We ran r2SCAN+rVV10 on the (11-20) surface of BaLaNO [R3m] (9.4 Å film) and found that its γ_surf is 1.17 J m⁻².

When a neutral rhodium-site vacancy (V_Rh) in BaF12Rh2 [P-1, triclinic] (30-atom cell, μ_i = μ_i(pure element)) is calculated with r2SCAN+rVV10 (remark: doubtful: it includes the strain energy of another functional's geometry), the formation energy E_f is 11.03 eV.

When a neutral hydrogen interstitial defect (H_i) in Al5Ta4 [I4/mmm, tetragonal] (27-atom cell, Ta-rich growth conditions) is calculated with DFT (PBEsol), the formation energy E_f is 0.07 eV.

When ordered Zr0.2Ti0.8 (101) [I4/m, tetragonal] (slab thickness = 10.5 Å) is calculated with PET-MAD-S 1.6 (machine-learned potential), the γ_surf is 2.10 J m⁻².

When Au6CuIn2 (100) [P42/mnm, tetragonal] (slab thickness = 8.8 Å) is calculated with AM05 (remark: doubtful: it includes the strain energy of another functional's geometry), the γ_surf is 1.31 J m⁻².

We ran DFT (PBEsol) on a neutral Ag-on-Ge antisite in Ag2SnGeTe4 [Fmm2] (32-atom cell, from the pure elements) and found that its formation energy E_f is 0.23 eV.

We ran hybrid DFT (HSE06) on a neutral gold-on-antimony antisite (Au_Sb) (site 3 of 3) in Au5Sb3 [Pmm2, orthorhombic] (32-atom cell, Au-rich growth conditions) (remark: doubtful: it includes the strain energy of another functional's geometry) and found that its formation energy E_f is 0.38 eV.

We ran LAK on B2 potassium fluoride (110) (slab thickness = 9.0 Å) and found that its electron affinity χ is 0.40 eV.

We ran PET-OMat-S (machine-learned potential) on Mo3RuN4 [P-6m2] and found that its single-crystal elastic constant C44 is 109.8 GPa and its Poisson's ratio (Hill) is 0.308.

When Al2CoHf2Ir2Ni [P-4m2, tetragonal] is calculated with DFT (r2SCAN), the lattice parameter along the a axis is 4.380 Å and the lattice parameter c is 6.194 Å.

We ran r2SCAN+SOC on LaMg2Sn2Zn2 (11-20) [R-3m, rhombohedral] (slab thickness = 4.7 Å) and found that its workfunction is 3.71 eV.

When a neutral Si vacancy (site 2 of 2) in TaTi3Si2Ge2 [Pmm2] (32-atom cell) is calculated with hybrid DFT (HSE06), the electronic density of states near the Fermi level (within about 0.4 eV) is 0.450 states/eV per atom.

When CsSe4TlY2 [P-6m2, hexagonal] is calculated with DFT (r2SCAN), the lattice parameter along the a axis is 4.203 Å, the lattice parameter c is 16.12 Å, the volumetric mass density is 5.597 g/cc, the average nearest-neighbor distance is 3.031 Å and the minimum interatomic distance is 2.888 Å.

We ran DFT (PBEsol) on a neutral molybdenum-site vacancy (V_Mo) (site 5 of 8) in ordered W0.5Mo4.5Ge2Si [P1, triclinic] (supercell of 32 atoms) and found that its electronic density of states near the Fermi level (within about 0.4 eV) is 0.606 states/eV per atom.

We ran MVS on a (110) film of ZrNi2Ga (about 8 Å thick) and found that its electronic density of states near the Fermi level (within about 0.2 eV) is 0.581 states/eV per atom.

We ran r2SCAN+SOC on Al3IrRh2 (101) [P4/mmm, tetragonal] (slab thickness = 11.3 Å) (remark: doubtful: it includes the strain energy of another functional's geometry) and found that its γ_surf is 2.55 J m⁻².

We ran r2SCAN+D3(BJ)+SOC on Hf3ZrPd4Ge4 [Pm] and found that its formation energy from the elements is -0.91 eV/atom.

We ran optB86b-vdW on As2MnPdSr [I-4m2, tetragonal] and found that its net magnetization is 0.66 μB per atom.

When AuIn4Ti5 [P4/mmm, tetragonal] is calculated with PET-MAD-S 1.6 (machine-learned potential), the formation energy from the elements is -0.24 eV/atom.

When ordered GdPd2Si1.5Ge0.5 [Amm2, orthorhombic] is calculated with hybrid DFT (HSE06), the computed E_gap is 0.00 eV.

When AsBe2PSr (100) [I4mm, tetragonal] (slab thickness = 3.7 Å) is calculated with DFT (PBEsol) (remark: doubtful: the cells may differ in a second way, such as a distortion that only some of them made, so their differences needn't come from the stated change), the electron affinity χ is 3.25 eV.

We ran hybrid DFT (HSE06) on a neutral Ta-on-Nb antisite (next to 10 Co, 2 Cu, 3 Nb and 1 Ta) in TaNb3Co6Cu2 [Cm] (36-atom cell, from the pure elements) (remark: doubtful: it includes the strain energy of another functional's geometry) and found that its formation energy E_f is -0.37 eV.

When Ni6Pt5V [Immm, orthorhombic] is calculated with DFT (PBEsol), the Debye temperature derived from elastic moduli is 364.8 K.

We ran hybrid DFT (HSE06) on silver at the gold position (Ag_Au) in AuHf2N [P63/mmc, hexagonal] (sublattice concentration 1/8) (remark: doubtful: it includes the strain energy of another functional's geometry) and found that its substitutional energy is 0.93 eV.

When Ti3Pt2NiGe3 [P3m1] is calculated with DFT (PBEsol), the atomic volume is 16.4 A^3/atom.

When TaAs (tantalum arsenide) [Cmcm, orthorhombic] is calculated with DFT (PBEsol), the formation energy from the elements is -0.53 eV/atom.

When C5Nb2Ti3 (100) [C2/m, monoclinic] (slab thickness = 4.4 Å) is calculated with v2-sregTM, the electronic density of states near the Fermi level (within about 0.2 eV) is 0.636 states/eV per atom.

When a sodium substitutional (Na_V) in body-centered cubic vanadium (sublattice concentration 1/32) is calculated with HSE12s, the electronic density of states near the Fermi level (within about 0.4 eV) is 1.199 states/eV per atom.

When Al3Ir2La (110) [Cmcm, orthorhombic] (slab thickness = 18.5 Å) is calculated with hybrid DFT (HSE06), the electronic density of states near the Fermi level (within about 0.2 eV) is 0.403 states/eV per atom.

When Be2Cu4PS7Sn2 [Cm, monoclinic] (pair in the far arrangement) is calculated with TM, the computed ε(lowest unoccupied) − ε(highest occupied) is 0.000 eV.

When Si substituting for Ge in Zr5TaGe4 [P4/m] (1 in 12) is calculated with optB88-vdW (remark: doubtful: it includes the strain energy of another functional's geometry), the substitutional energy is -0.25 eV.

We ran DFT (PBEsol) on Sb substituting for Te in K2HgTe2 [Ibam] (1 in 12) and found that its net magnetic moment of the simulation cell (spin only) is 1 μ_B and its max. atomic spin moment m_s is 0.342 μ_B.